Calculated properties

| Crystal | Space group | Case | Functional | Energy of formation of a 5 nm nanocrystal based on surface slabs optimised with an ML potential instead of DFT [eV atom⁻¹] |
|---|---|---|---|---|
| AuTi5N4 | R-3m | - | r2SCAN, with faces that a learned potential relaxed and DFT didn't | -1.461 |
| Ba2Mg3F10 | C2/m | - | r2SCAN+rVV10, with faces that a learned potential relaxed and DFT didn't | -3.958 |
| Ti3Nb2Ge3 | P63/mcm | - | r2SCAN+rVV10, with faces that a learned potential relaxed and DFT didn't | -0.370 |
| Zr2AgCd | P4/mmm | - | r2SCAN, with faces that a learned potential relaxed and DFT didn't | 0.220 |
| Ba2HfO4 | I4/mmm | - | r2SCAN, with faces that a learned potential relaxed and DFT didn't | -3.278 |
| Li3IrO4 | Cmmm | - | r2SCAN, with faces that a learned potential relaxed and DFT didn't | -1.564 |
| Pr6GeN4 | Cmcm | - | r2SCAN, with faces that a learned potential relaxed and DFT didn't | -1.090 |
| Na3Sr4Al5 | P63/mmc | face: (0 0 1) | r2SCAN+rVV10, with faces that a learned potential relaxed and DFT didn't | -0.026 |
| ZnGaSnSb3 | Imm2 | - | r2SCAN+rVV10, with faces that a learned potential relaxed and DFT didn't | 0.066 |
| monazite-type bismuth(III) phosphate | - | - | r2SCAN, with faces that a learned potential relaxed and DFT didn't | -2.023 |
| CeB2C | R-3m | - | r2SCAN, with faces that a learned potential relaxed and DFT didn't | -0.424 |
| Nb5Pd2 | I4/mmm | - | r2SCAN+rVV10, with faces that a learned potential relaxed and DFT didn't | 0.139 |
| calcium scandate | Pnma | - | r2SCAN, with faces that a learned potential relaxed and DFT didn't | -3.543 |
| Li7Ba2NiN4 | Imm2 | - | r2SCAN, with faces that a learned potential relaxed and DFT didn't | -0.393 |
| Y4Co4Ga | C2/m | - | r2SCAN, with faces that a learned potential relaxed and DFT didn't | 0.013 |
| SrNi2Ga2 | Fddd | - | r2SCAN, with faces that a learned potential relaxed and DFT didn't | -0.247 |